{"formula": "amorphous Al0.7Si0.3O1.65 on InAlAs2", "xc": "dielectric-dependent PBE0", "remark": "a learned potential made the glass; this method failed its lab check", "calculated insulator gap [eV]": 7.868}